{"formula": "amorphous SiO2 surface with 4.1 OH nm⁻²", "case": "etch step (*O)3Si(OH) + HF(g) → (*O)2SiF(OH) + *OH (HF breaking the Si-O back bond), Si site with initial Si–O bond lengths of 1.60, 1.63, 1.64 and 1.64 Å, cell area 1.45 nm²", "xc": "HSE06-D3(BJ)//r2SCAN+rVV10", "remark": "r2SCAN+rVV10 missed its lab check on barriers; a higher saddle may lie on the way; one patch of a glass that a learned potential made; one site of one small amorphous model; the surface is metastable, as it has a lower form", "activation barrier relative to the adsorbed state [eV]": 1.37, "energy of the TS referenced to the separated reactants [eV]": 0.81, "transition-state energy relative to the final state, ETS − EFS [eV]": 1.91}
{"formula": "β-Si3N4(0001) with Si-H and NH surface densities of 6.0 and 6.0 nm⁻²", "case": "reaction Si-H* + BuSH → Si-SBu* + H2 (BuSH = butanethiol), surface cell area 1.50 nm²", "xc": "rev-vdW-DF2//r2SCAN+rVV10", "remark": "r2SCAN+rVV10 missed its lab check on barriers", "activation energy from the adsorbed state [eV]": 1.99, "transition-state energy referenced to the reactants at infinite separation [eV]": 1.47}
{"formula": "otherwise hydrogen-covered germanium (001)-(2×1) surface with a silicon top layer", "case": "reaction Cl* + H* → HCl(g) (recombinative desorption; both atoms leave one Si atom) with both atoms from the first of two neighbouring top atoms that aren't dimerised (SiH-Cl and SiH-H), 2.56 nm² supercell", "xc": "HSE06-D3(BJ)//r2SCAN+rVV10 with a CCSD(T) cluster correction", "remark": "r2SCAN+rVV10 missed its lab check on barriers", "energy barrier [eV]": 2.88, "ΔE‡_rev (adsorbed products) [eV]": 0.51}
{"formula": "otherwise clean Ge(001)-(2×1) surface", "case": "reaction CH3* + H* → CH4(g) (recombinative desorption) at the two atoms of one dimer (Ge-CH3 and Ge-H), 2.56 nm² supercell", "xc": "rev-vdW-DF2//r2SCAN+rVV10", "remark": "r2SCAN+rVV10 missed its lab check on barriers", "energy barrier [eV]": 2.22, "ΔE‡_rev (adsorbed products) [eV]": 1.70}
{"formula": "bare molybdenum(110)", "case": "reaction OctSH → C8H17S* + H* (by C-H scission; OctSH = 1-octanethiol), surface cell area 1.54 nm²", "xc": "r2SCAN+rVV10", "remark": "this method missed its lab check on barriers", "activation energy from the adsorbed state [eV]": 0.80, "transition-state energy referenced to the reactants at infinite separation [eV]": -1.76}
{"formula": "Si(111), with one H on each top Si atom", "case": "etch step (*Si)Si(OH)3 → *Si(OH) + Si(OH)2(g) (Si(OH)2 leaving), 1.15 nm² cell", "xc": "HSE06-D3(BJ)//r2SCAN+rVV10 with a ωB97M-V cluster correction", "remark": "r2SCAN+rVV10 missed its lab check on barriers; a lower path may exist; the products lie above the transition state; the saddle covers only part of the step", "activation energy Ea [eV]": 1.87, "max(E_later − E_earlier) over all pairs of states on the reaction pathway, desorption included [eV]": 2.06}
{"formula": "surface-fluorinated wurtzite ZnO(10-10), θ(F) = 11.9 nm⁻²", "case": "ligand transfer F* + AlCl3 → Cl* + AlFCl2, which hands Cl to a top Zn atom (originally bonded to 4 F and 1 O), 1.34 nm² supercell", "xc": "HSE06-D3(BJ)//r2SCAN+rVV10", "remark": "r2SCAN+rVV10 missed its lab check on barriers; a higher saddle may lie on the way; a lower path may exist; other bonds change too; the surface is metastable, as it has a lower form", "activation barrier from an intermediate [eV]": 0.57, "energy of the TS referenced to the separated reactants [eV]": -1.98, "backward barrier from an intermediate [eV]": 1.51, "largest cumulative energy rise from any state to a later one on the reaction and desorption pathway [eV]": 2.69}
{"formula": "NH2/NH3-terminated AlN(0001), with NH2 on 3/4 and NH3 on 1/4 of the topmost Al atoms", "case": "reaction N-H* + Ru(chd)(CO)3 → N-Ru(CO)3(chd·H)* (with further changes of bonds; Ru(chd)(CO)3 = tricarbonyl(1,3-cyclohexadiene)ruthenium), surface cell area 1.00 nm²", "xc": "r2SCAN+rVV10", "remark": "this method missed its lab check on barriers; the polar slab has an unscreened field", "activation energy from the adsorbed state [eV]": 2.62, "transition-state energy referenced to the reactants at infinite separation [eV]": 1.99}
{"formula": "hydroxylated monoclinic HfO2(-111) with 2.3×10¹⁴ cm⁻² terminal and 2.3×10¹⁴ cm⁻² bridging OH groups", "case": "reaction O-H* + O-Hf(OMe)3* → (O)2Hf(OMe)2* + MeOH (later ligand exchange; following O-H* + Hf(OMe)4 → O-Hf(OMe)3* + MeOH; the grafted Hf is bonded to two O of the surface), 1.31 nm² supercell", "xc": "HSE06-D3(BJ)//r2SCAN+rVV10", "remark": "r2SCAN+rVV10 missed its lab check on barriers", "energy barrier [eV]": 1.92, "ΔE‡_rev (adsorbed products) [eV]": 0.01, "max(Ej − Ei) over all states i and later states j of the reaction path, including the desorbed state [eV]": 3.51}
{"formula": "bare TiN(100)", "case": "reaction [C5H7O2]* + WF6 → F* + [C5H7O2]WF5* at a full inhibitor layer of acetylacetone (enol) (bound by Hacac → C5H7O2* + ½ H2; 3.4 per nm²), less one molecule per cell,, 1.78 nm² cell", "xc": "r2SCAN+rVV10", "remark": "not checked against measurements; from a constrained structure, not a true saddle; its electronic state is in doubt; the adsorbed precursor is ionized, so this holds only at about one per cell", "activation energy from the adsorbed state [eV]": 0.43}
{"formula": "six-coordinate site of α-AlF3(01-12)", "case": "ligand transfer F* + TiCl4 → Cl* + TiFCl3, which hands Cl to a top Al atom (originally bonded to 6 F), 1.92 nm² supercell", "xc": "r2SCAN+rVV10", "remark": "this method missed its lab check on barriers; a higher saddle may lie on the way; a lower path may exist", "activation barrier relative to the adsorbed state [eV]": 1.47, "energy of the TS referenced to the separated reactants [eV]": -0.14, "barrier for the reverse step, starting from the adsorbed products [eV]": 0.88, "largest cumulative energy rise from any state to a later one on the reaction and desorption pathway [eV]": 1.75}
{"formula": "a-Ta2O5 with a surface OH coverage of 4.7 per nm²", "case": "reaction SiMe2(NMe2)2 → SiMe2(NMe2)* + NMe2* (SiMe2(NMe2)2 = bis(dimethylamino)dimethylsilane), surface cell area 1.27 nm²", "xc": "optB88-vdW//r2SCAN+rVV10", "remark": "r2SCAN+rVV10 missed its lab check on barriers; one patch of a glass that a learned potential made; the slab has a lower form", "activation energy from the adsorbed state [eV]": 0.98, "transition-state energy referenced to the reactants at infinite separation [eV]": -0.53}
{"formula": "InF3(01-12)", "case": "ligand transfer F* + SiCl2(CH3)2 → Cl* + SiFCl(CH3)2, which hands Cl to a top In atom (originally bonded to 6 F), 1.17 nm² cell", "xc": "HSE06-D3(BJ)//r2SCAN+rVV10", "remark": "r2SCAN+rVV10 missed its lab check on barriers", "activation barrier relative to the adsorbed state [eV]": 0.19, "energy of the TS referenced to the separated reactants [eV]": -0.30, "barrier for the reverse step, starting from the adsorbed products [eV]": 0.95, "largest cumulative energy rise from any state to a later one on the reaction and desorption pathway [eV]": 0.43}
{"formula": "a-TiO2 with a surface OH coverage of 4.1 per nm²", "case": "reaction Hf(OiPr)4 → Hf(OiPr)3* + OiPr* (Hf(OiPr)4 = tetraisopropoxohafnium), surface cell area 1.46 nm²", "xc": "rev-vdW-DF2//r2SCAN+rVV10", "remark": "r2SCAN+rVV10 missed its lab check on barriers; a lower path may exist; one patch of a glass that a learned potential made", "activation energy from the adsorbed state [eV]": 0.72, "transition-state energy referenced to the reactants at infinite separation [eV]": -1.74}
{"formula": "a-Al2O3 with a surface OH coverage of 7.2 per nm²", "case": "reaction O-H* + Ru(EtCp)(NC4H4) → O-Ru(NC4H4)* + EtCpH (Ru(EtCp)(NC4H4) = (ethylcyclopentadienyl)(pyrrolyl)ruthenium), surface cell area 1.11 nm²", "xc": "ωB97M-V//r2SCAN+rVV10", "remark": "r2SCAN+rVV10 missed its lab check on barriers; a lower path may exist; one patch of a glass that a learned potential made; the slab has a lower form", "activation energy from the adsorbed state [eV]": 2.83, "transition-state energy referenced to the reactants at infinite separation [eV]": 0.74}
{"formula": "4H-SiC(0001), with one OH on each top Si atom", "case": "etch step (*C)3Si(OH) + HF(g) + HF(g) → (*C)3SiF + HF(g) + H2O(g) (HF replacing OH, with a second HF as the proton's relay), 0.98 nm² cell", "xc": "rev-vdW-DF2//r2SCAN+rVV10", "remark": "r2SCAN+rVV10 missed its lab check on barriers; on the hexagonally stacked one of this polytype's two terraces", "activation barrier relative to the adsorbed state [eV]": 1.85, "energy of the TS referenced to the separated reactants [eV]": 0.90, "barrier for the reverse step, starting from the adsorbed products [eV]": 2.05}
{"formula": "hydrogenated amorphous silicon carbonitride (SiCN:H) with 39% H (modelled as Si36N22C28H54)", "case": "reaction Si-N + CH3OH → Si-OCH3 + H-N of one molecule with one Si-N bond, at the bond with the lowest transition state found", "xc": "r2SCAN on r2SCAN+rVV10 geometries", "remark": "barely checked against measurements; the glass is a bond-switching model; probably about 0.2 eV too low, to judge by coupled cluster on molecules; the attacked bond doesn't fully break", "ETS − E(lowest state of the molecule beside the bond) [eV]": 0.94}
{"formula": "SrTiO3(001) (tetragonal phase, TiO2 termination, no adsorbates)", "case": "etch step NF3(g) → F (on 1 Ti) + NF2 (on 1 Ti), where the NF2 is held only through its F, with no bond from its N to the surface (NF3 breaking its N-F bond), 1.21 nm² supercell", "xc": "rev-vdW-DF2//r2SCAN+rVV10", "remark": "not checked against measurements; its electronic state is in doubt", "activation barrier relative to the adsorbed state [eV]": 0.24, "energy of the TS referenced to the separated reactants [eV]": -0.10, "highest overall barrier between any state and a later state on the energy profile [eV]": 0.24}
{"formula": "adsorbate-free Al(111)", "case": "etch step HCl(g) → Cl (on 1 Al) + H (on 3 Al) (HCl breaking its H-Cl bond), 1.10 nm² supercell", "xc": "rev-vdW-DF2//r2SCAN+rVV10", "remark": "not checked against measurements", "activation barrier relative to the adsorbed state [eV]": 0.21, "energy of the TS referenced to the separated reactants [eV]": 0.02, "transition-state energy relative to the final state, ETS − EFS [eV]": 1.15}
{"formula": "H-covered GaP(001)-2×2", "case": "reaction Ga(CH3)3(g) + H* → Ga(CH3)2* + CH4(g) (exchange with a surface group; the molecule's C atom bonds to the surface group's H atom, and the rest of the molecule stays on the surface) at a surface P atom, one H on each dimer, 1.18 nm² cell", "xc": "r2SCAN+rVV10", "remark": "not checked against measurements", "activation barrier relative to the adsorbed state [eV]": 1.12, "apparent barrier referenced to separated reactants [eV]": 0.22, "ΔE‡_rev (adsorbed products) [eV]": 1.22, "max(Ej − Ei) over all states i and later states j of the reaction path, including the desorbed state [eV]": 1.12}
{"formula": "clean InAs(110)", "case": "reaction Sn (adatom) + In (top layer) → Sn (top layer) + In (adatom) (an adatom's exchange into the top layer), 1.57 nm² cell", "xc": "r2SCAN+rVV10", "remark": "not checked against measurements", "energy barrier [eV]": 0.86, "reverse barrier height Eb,rev [eV]": 1.29}
{"formula": "otherwise clean GaAs(001)-β2(2×4) surface", "case": "reaction C2H5* → H* + C2H4(g) (β-hydride elimination; the group's β H atom goes to a surface Ga atom that is bonded to its site) at the two atoms of one dimer (As-C2H5 and bare As), upper dimer, 2.55 nm² supercell", "xc": "RPBE//r2SCAN+rVV10", "remark": "not checked against measurements; the saddle covers only part of the step", "energy barrier [eV]": 1.74, "backward barrier from an intermediate [eV]": 0.43}
{"formula": "OH-terminated amorphous InGaZnO4 (6.9 OH/nm²)", "case": "reaction O-H* + Ta(NtBu)(NEt2)3 → O-Ta(NtBu)(NEt2)2* + HNEt2 (first ligand exchange), 1.16 nm² supercell", "xc": "HSE06-D3(BJ)//r2SCAN+rVV10", "remark": "r2SCAN+rVV10 missed its lab check on barriers; crowded by its periodic images; one patch of a glass that a learned potential made", "activation barrier relative to the adsorbed state [eV]": 0.31, "apparent barrier referenced to separated reactants [eV]": -1.38, "ΔE‡_rev (adsorbed products) [eV]": 0.20}
{"formula": "wurtzite CoO(0001) with 5.7 bridging OH per nm² (a model of native cobalt oxide)", "case": "reaction [C2H3O2]* + MoCl5 → Cl* + [C2H3O2]MoCl4* at a full inhibitor layer of acetic acid (bound by AcOH + OH* → C2H3O2* + H2O; 5.7 per nm²), surface cell area 1.40 nm²", "xc": "HSE06-D3(BJ)//r2SCAN+rVV10", "remark": "not checked against measurements; from a constrained structure, not a true saddle; its electronic state is in doubt; the adsorbed precursor is ionized, so this holds only at about one per cell", "activation energy from the adsorbed state [eV]": 0.85}
{"formula": "(0001) surface of cobalt carrying 1.2 Br per nm² on the terrace", "case": "etch step *Co + *Br → CoBr(g) (the Co is an adatom, and takes Br from the terrace), 0.84 nm² supercell", "xc": "rev-vdW-DF2//r2SCAN+rVV10", "remark": "not checked against measurements", "reaction barrier [eV]": 0.29}
{"formula": "bare ruthenium(0001)", "case": "reaction C2H5O* → C2H4O + H* at a full inhibitor layer of ethanol (bound by EtOH → C2H5O* + ½ H2; 5.7 per nm²), surface cell area 1.57 nm²", "xc": "rev-vdW-DF2//r2SCAN+rVV10", "remark": "r2SCAN+rVV10 missed its lab check on layers' densities and losses", "energy barrier [eV]": 0.59, "energy change of reaction, with the products still adsorbed [eV]": -0.02, "reaction energy to the separated products [eV]": 1.13, "ΔE_des (gaseous product) [eV]": 1.16}
{"formula": "clean Si(001)-2×1, strained by +3.0% in its plane, with its top layer of Bi", "case": "reaction 2 Bi (top layer) → Bi2(g) + a dimer vacancy (desorption of a group V dimer) at the two atoms of one dimer (bare Bi and bare Bi), 2.51 nm² supercell", "xc": "RPBE//r2SCAN+rVV10", "remark": "not checked against measurements; for the first to leave a perfect terrace; its electronic state is in doubt; no saddle was found", "energy barrier [eV]": 3.07}
{"formula": "hydroxylated m-ZrO2(-111) slab carrying 4.5 bridging OH per nm²", "case": "reaction O-H* + Hf(MeCp)2Me2 → O-Hf(MeCp)2Me* + CH4 (Hf(MeCp)2Me2 = dimethylbis(methylcyclopentadienyl)hafnium), surface cell area 1.33 nm²", "xc": "r2SCAN+rVV10", "remark": "this method missed its lab check on barriers; a lower path may exist", "activation energy from the adsorbed state [eV]": 0.48, "transition-state energy referenced to the reactants at infinite separation [eV]": -0.64}